DFT results

Formula  Case  Functional  Remark  θ_tilt of the chains (vs surface normal) [deg]
adsorbate-free TiN(100)  ordered monolayer of the carboxylic acid C7H6O2 (R-COOH → RCOO* + ½ H2, R = phenyl), molecules packed at 3.74 per nm², 1 to a cell  rev-vdW-DF2  this kind of calculation missed its lab check; such tilts were far too large  3
bare m-HfO2(-111) surface  ordered monolayer of the carboxylic acid C12H24O3 (R-COOH → RCOO* + H*, R = 11-hydroxyundecyl, H* on a surface anion), molecules packed at 2.29 per nm², 1 to a cell  rev-vdW-DF2  this kind of calculation missed its lab check; such tilts were far too large  68
adsorbate-free Mo(110) surface  ordered monolayer of the carboxylic acid C11H5F17O2 (R-COOH → RCOO* + ½ H2, R = 1H,1H,2H,2H-perfluorodecyl), molecules packed at 2.86 per nm², 1 to a cell  rev-vdW-DF2  this kind of calculation missed its lab check; such tilts were far too large; a carboxylate has bent over, and binds through its carbon too  45
adsorbate-free Cu2O(111)  ordered monolayer of the phosphonic acid C11H25O4P (R-PO(OH)2 → RPO3H* + H*, R = 11-hydroxyundecyl, H* on a surface anion), molecules packed at 3.23 per nm², 1 to a cell  rev-vdW-DF2  this kind of calculation missed its lab check; such tilts were far too large; a non-stoichiometric surface may be more stable; includes a rearrangement of the surface  52
adsorbate-free W(110) surface  ordered monolayer of the phosphonic acid C11H25O3P (R-PO(OH)2 → RPO3H* + ½ H2, R = undecyl), molecules packed at 3.54 per nm², 1 to a cell  rev-vdW-DF2  this kind of calculation missed its lab check; such tilts were far too large  50
adsorbate-free Cu(111) surface  ordered monolayer of the thiol C8H18S (R-SH → RS* + ½ H2, R = octyl), molecules packed at 4.55 per nm², 1 to a cell  rev-vdW-DF2  this kind of calculation missed its lab check; without the metal adatoms that real thiolates bind; such tilts were far too large  37
bare (0001)-oriented α-Al2O3 substrate  ordered monolayer of the alcohol C12H26O (R-OH → RO* + H*, R = dodecyl, H* on a surface anion), molecules packed at 2.56 per nm², 1 to a cell  rev-vdW-DF2  this kind of calculation missed its lab check; such tilts were far too large  64
(100)-oriented germanium (2x1 reconstruction, each dimer atom passivated by one hydrogen atom)  ordered monolayer of the alkene C6H12 (Ge-H* + R-CH=CH2 → Ge-CH2CH2R*, R = butyl), molecules packed at 3.13 per nm², 1 to a cell  rev-vdW-DF2  this kind of calculation missed its lab check; such tilts were far too large  61
adsorbate-free Ag(111) surface  ordered monolayer of the phosphonic acid C10H6F17O3P (R-PO(OH)2 → RPO3H* + ½ H2, R = 1H,1H,2H,2H-perfluorodecyl), molecules packed at 2.78 per nm², 1 to a cell  rev-vdW-DF2  this kind of calculation missed its lab check; such tilts were far too large  49
bare Ir(111)  ordered monolayer of the carboxylic acid C19H38O2 (R-COOH → RCOO* + ½ H2, R = octadecyl), 5.24 molecules per nm², 1 per cell  rev-vdW-DF2  this kind of calculation missed its lab check; such tilts were far too large  17
adsorbate-free Ta(110) surface  ordered monolayer of the phosphonic acid C8H19O3P (R-PO(OH)2 → RPO3H* + ½ H2, R = octyl), molecules packed at 4.35 per nm², 1 to a cell  rev-vdW-DF2  this kind of calculation missed its lab check; such tilts were far too large  37
adsorbate-free Pt(111) surface  ordered monolayer of the thiol C12H10S (R-SH → RS* + ½ H2, R = biphenyl-4-yl), molecules packed at 3.75 per nm², 1 to a cell  rev-vdW-DF2  this kind of calculation missed its lab check; such tilts were far too large  41